{"formula": "(110)-oriented orthorhombic La₂STe₂ surface", "sg": "Cmc2₁", "case": "8.7 Å thick", "xc": "rev-vdW-DF2", "CBM depth below vacuum [eV]": 3.96}
{"formula": "(010)-oriented monoclinic Ge₆TeSe₅ surface", "sg": "Cm", "case": "11.9 Å thick", "xc": "PBEsol", "CBM depth below vacuum [eV]": 4.15}
{"formula": "BaSn2Te3", "sg": "P-3m1", "case": "(11-20) surface, 9.2 Å film", "xc": "HSE06", "CBM depth below vacuum [eV]": 2.66}
{"formula": "(100)-oriented tetragonal CdSnWO₆ surface", "sg": "P4₂nm", "case": "4.8 Å thick", "xc": "r2SCAN+rVV10", "CBM depth below vacuum [eV]": 4.55}
{"formula": "(010)-oriented monoclinic LaTaN₂O surface", "sg": "P2₁/m", "case": "3.9 Å thick", "xc": "HSE06", "CBM depth below vacuum [eV]": 1.26}
{"formula": "orthorhombic SiTe (silicon monotelluride)", "sg": "Cmc2₁", "case": "sheet, 2 monolayers", "xc": "HISS+SOC", "CBM depth below vacuum [eV]": 3.71}
{"formula": "(112̄0)-oriented trigonal ordered Mg₀.₅Cd₀.₂₅Hg₀.₂₅Se surface", "sg": "P3m1", "case": "10.7 Å thick", "xc": "N12", "CBM depth below vacuum [eV]": 3.98}
{"formula": "(010)-oriented monoclinic Ga₂SSe₂ surface", "sg": "Cm", "case": "11.3 Å thick", "xc": "PBEsol", "CBM depth below vacuum [eV]": 4.25}
{"formula": "(010)-oriented monoclinic BaN₃Cl surface", "sg": "P2₁/m", "case": "4.4 Å thick", "xc": "PBEsol", "CBM depth below vacuum [eV]": 2.10}
{"formula": "(112̄0)-oriented hexagonal SrCuBi surface", "sg": "P6₃/mmc", "case": "4.6 Å thick", "xc": "GAM", "CBM depth below vacuum [eV]": 3.02}
{"formula": "monoclinic PbMn₂Br₆", "sg": "C2/m", "case": "sheet, layer count 1", "xc": "r2SCAN+rVV10", "CBM depth below vacuum [eV]": 3.77}
{"formula": "(010)-oriented triclinic LiC₂HO₂ surface", "sg": "P1̄", "case": "14.1 Å thick", "xc": "SCAN", "CBM depth below vacuum [eV]": 3.27}
{"formula": "(100)-oriented monoclinic Cs₂PbBr₄ surface", "sg": "C2/m", "case": "18.7 Å thick", "xc": "PBEsol", "CBM depth below vacuum [eV]": 2.53}
{"formula": "CdHg2Zn2Te5", "sg": "I-4m2", "case": "(100) surface, 6.7 Å film", "xc": "LDA", "CBM depth below vacuum [eV]": 3.88}
{"formula": "monoclinic GaAlSe₃", "sg": "C2/m", "case": "sheet, 2 monolayers", "xc": "r2SCAN+D3(BJ)", "CBM depth below vacuum [eV]": 4.32}
{"formula": "rhombohedral CaSnO₃ (calcium stannate)", "sg": "R3̄", "case": "(101̄1) surface, 4.5 Å thick", "xc": "HSE06", "CBM depth below vacuum [eV]": 1.63}
{"formula": "Fr2Te3", "sg": "Cmc21", "case": "(110) surface, 20.8 Å film", "xc": "HSE06", "CBM depth below vacuum [eV]": 2.92}
{"formula": "Ca2AsI", "sg": "R-3m", "case": "(11-20) surface, 10.8 Å film", "xc": "rev-vdW-DF2", "CBM depth below vacuum [eV]": 2.97}
{"formula": "(100)-oriented K2NiF4-type Ba₂ZrO₄ surface", "case": "6.3 Å thick", "xc": "HSE06", "CBM depth below vacuum [eV]": 1.08}
{"formula": "(001)-oriented cubic SrMoF₆ surface", "sg": "Fm3̄m", "case": "13.0 Å thick", "xc": "HSE06", "remark": "doubtful", "CBM depth below vacuum [eV]": 5.35}
{"formula": "(112̄0)-oriented hexagonal KCuSe surface", "sg": "P6₃/mmc", "case": "8.2 Å thick", "xc": "PBEsol", "CBM depth below vacuum [eV]": 2.46}
{"formula": "(010)-oriented orthorhombic ordered Sc₀.₄In₀.₄Ga₀.₂N surface", "sg": "Immm", "case": "4.6 Å thick", "xc": "sX-LDA", "CBM depth below vacuum [eV]": 3.28}
{"formula": "KTlCdSnTe4", "sg": "I222", "case": "(010) surface, 16.8 Å film", "xc": "HISS", "CBM depth below vacuum [eV]": 4.09}
{"formula": "BaZnGe", "case": "(11-20) film, roughly 9 Å in thickness, outermost Ba sites occupied by Sr", "xc": "PBEsol", "CBM depth below vacuum [eV]": 3.47}
{"formula": "orthorhombic NaCuF₃ (sodium copper trifluoride)", "sg": "Pnma", "case": "(001) surface, 10.7 Å thick", "xc": "SOGGA", "remark": "doubtful", "CBM depth below vacuum [eV]": 5.72}
{"formula": "V2CdBr6", "case": "sheet", "xc": "r2SCAN", "CBM depth below vacuum [eV]": 3.22}
{"formula": "triclinic KC₂N₅H₄O₆", "sg": "P1", "case": "sheet, 2 monolayers", "xc": "r2SCAN+D3(BJ)", "remark": "doubtful", "CBM depth below vacuum [eV]": 3.50}
{"formula": "(010)-oriented monoclinic K₂SrZn₂S₄ surface", "sg": "C2/m", "case": "8.0 Å thick", "xc": "PBEsol+D3(BJ)", "CBM depth below vacuum [eV]": 2.23}
{"formula": "(100)-oriented orthorhombic Bi₂Se₂Te surface", "sg": "Immm", "case": "12.7 Å thick", "xc": "r2SCAN+D3(BJ)", "CBM depth below vacuum [eV]": 4.31}
{"formula": "(112̄0)-oriented trigonal CaSn₂Te₃ surface", "sg": "P3̄m1", "case": "8.9 Å thick", "xc": "HSE06", "CBM depth below vacuum [eV]": 3.17}
{"formula": "orthorhombic Ga₂O₃ (gallium oxide)", "sg": "Pbcn", "case": "(010) surface, 5.0 Å thick", "xc": "TM", "CBM depth below vacuum [eV]": 5.09, "lab value": "Ga2O3 (C2/m): electron affinity 4 eV"}
{"formula": "CaPtH4", "sg": "Immm", "case": "(100) surface, 9.6 Å film", "xc": "HSE06", "CBM depth below vacuum [eV]": 3.34}